Compound; System; Functional; Remark; Change in electron barrier height, ΔΦB,n (positive = higher EWF) [eV]
nitrogen vacancy in a stack of a-HfO2 between two TiN(001) electrodes; electrode plane in contact with the oxide, interface 1, first shell of 5 Ti, defect coverage 8.6×10¹³ cm⁻²; HSE06; "one site in one model; only its sign was checked against measurements"; -0.06
Al substituting for N in a stack of orthorhombic Hf0.5Zr0.5O2 sandwiched between TiN(111) electrodes; electrode plane in contact with the oxide, interface 1, first shell of 6 Ti, defect coverage 6.3×10¹³ cm⁻²; HSE06; "one site in one model; the defect moves or rebonds away from this site; includes another atom's leaving its site; includes a wider rearrangement of the stack; the oxide holds a little charge at the Fermi level; includes a false magnetism of the electrode; only its sign was checked against measurements"; -0.02
interstitial N in a stack of amorphous SiO2 between TiN(001) electrodes with 1.7 extra O per nm²; 2.0 Å from the outermost atomic plane of the electrode at interface 1, 8.6×10¹³ cm⁻²; r²SCAN; "one site in one model; another form of the defect shifts it differently; only its sign was checked against measurements"; 0.25
Mo vacancy in a stack of amorphous Al2O3 between Mo(110) electrodes; in the electrode, 4.4 Å from interface 1, coordinated by 14 Mo, 8.9×10¹³ cm⁻²; HSE06; "one site in one model; only its sign was checked against measurements"; 0.06
Al on Zr's site in a stack of monoclinic ZrO2(010) between TiN(001) electrodes with 5.5 more O per nm²; 3.4 Å from the electrode's outer plane at interface 1, in the monoclinic ZrO2, at a site bonded to 7 O, 9.2×10¹³ per cm²; r²SCAN; "one site in one model; the defect moves or rebonds away from this site; includes a wider rearrangement of the stack; only its sign was checked against measurements"; 0.04